When a neutral Zr vacancy (3-fold site) in Zr4CuC2N (R-3m) (32-atom cell) is calculated with r2SCAN+D3(BJ)-ATM, the mean density of states in a window of roughly ±0.4 eV centred on EF is 0.452 states/eV per atom.